crystal & symmetry & system & method & remark & ΔEf [eV per atom] \\
\hline
SnVI4 & #12 & - & r2SCAN+U+rVV10 & - & -0.62 \\
Cu3As0.375Sb0.625Se4 & #121 & randomly mixed alloy & r2SCAN & - & -0.22 \\
CuxAg1−xGaTe2 (x = 0.9) & #122 & randomly mixed alloy & r2SCAN+rVV10 & - & -0.32 \\
NixZn1−xTiO3 (x = 0.25) & #148 & randomly mixed alloy & r2SCAN+U & - & -2.62 \\
CrV2Te6 & #12 & - & r2SCAN+rVV10 & - & -0.41 \\
Ni3(O2)4 & #148 & - & r2SCAN & - & -0.56 \\
Nb2VO6 & P42/mnm & - & r2SCAN+U & - & -2.87 \\
Bi0.467As1.533Te3 & R-3m & random alloy & r2SCAN+rVV10 & - & -0.04 \\
Sc(Ru1−xMnx)2 (x = 0.75) & #194 & randomly mixed alloy & r2SCAN & - & -0.25 \\
Zr2Si0.75Ni0.25 & #140 & randomly mixed alloy & r2SCAN & - & -0.66 \\
(MoxW1−x)2B (x = 0.25) & #140 & randomly mixed alloy & r2SCAN & The cell didn't keep the structure that is given, since the atoms of one kind of site moved 0.16 Å together, so its values are those of a distorted form & -0.29 \\
SixTc1−xC (x = 0.733) & #216 & randomly mixed alloy & r2SCAN & - & 0.10 \\
Sb2Te2S & #166 & - & r2SCAN+rVV10 & - & -0.19 \\
Y2.5Sc2.5Ge3 & P63/mcm & random alloy & r2SCAN & - & -0.89 \\
y-yttrium disilicate & - & - & r2SCAN & - & -3.50 \\
PrVO3 & #14 & - & r2SCAN+U & - & -3.19 \\